N on O's site near the interface of SiO2 on the polar faces of Al0.25Ga0.75N (2.5 Å into the amorphous SiO2 from interface 2, the N face, (000-1), of Al0.25Ga0.75N against SiO2, at a site bonded to 2 Si) was studied in HSE06 (remark: one site in one model; includes a wider rearrangement of the stack; not converged with the cell's size; this method missed its lab check; includes rebonding), where its ε_vert(+2→+1) − E_VBM(Al₀.₂₅Ga₀.₇₅N) equals 2.65 eV, its structural relaxation energy after vertical charging, q = +2 to q = +1 equals 1.74 eV and its total mass-weighted displacement, +2/+1 equals 14.1 amu^½ Å. a vacant Al site near the interface of Si₃N₄ on both polar faces of Al₀.₂₅Ga₀.₇₅N (1.4 Å into the Al0.25Ga0.75N from interface 2, the N face, (000-1), of Al0.25Ga0.75N against Si3N4, at a site bonded to 4 N) was studied in HSE06 (remark: one site in one model; a metastable level; includes a wider rearrangement of the stack; a broken-symmetry spin state; this method missed its lab check; includes rebonding), where its ε_vert(0→-1) − E_VBM(Al₀.₂₅Ga₀.₇₅N) equals 2.96 eV, its structural relaxation energy after vertical charging, q = 0 to q = -1 equals 1.09 eV, its ε_vert(-1→0) − E_VBM(Al₀.₂₅Ga₀.₇₅N) equals 1.20 eV, its structural relaxation energy after vertical charging, q = -1 to q = 0 equals 0.67 eV and its total mass-weighted displacement, 0/-1 equals 2.8 amu^½ Å.